- Si(111) terminated with one Cl per outermost Si atom, etch step (*Si)2SiCl2 → the surface without it + SiCl2(g) (SiCl2 leaving; once the site has reacted with 1 HCl), in-plane supercell area: 1.15 nm2: r2SCAN+rVV10 (remark: includes the strain of a crowded layer) ΔZPE‡ -0.07 eV, zero-point vibrational energy correction to the reaction energy, final state the separated products -0.11 eV
- amorphous SiO₂ slab with an areal density of 4.1 OH per nm², etch step (*O)Si(OH)3 + H2O(g) → *OH + Si(OH)4(g) (H2O breaking the last Si-O back bond, with a neighbouring group of the surface as the proton's relay; once the site has reacted with 1 H2O), 1.45 nm² cell, Si site starting with 1.61, 1.62, 1.63 and 1.64 Å bonds to O: r2SCAN+rVV10 (remark: one patch of a glass that a learned potential made; one site of one small amorphous model; the surface is metastable, as it has a lower form) zero-point vibrational energy correction to the barrier from the adsorbed state -0.08 eV, zero-point vibrational energy correction to the TS energy, with separated reactants as the zero of energy 0.03 eV, zero-point correction to the adsorption energy before reaction 0.11 eV, ZPE correction to the reaction energy (separated reactants → separated products) 0.00 eV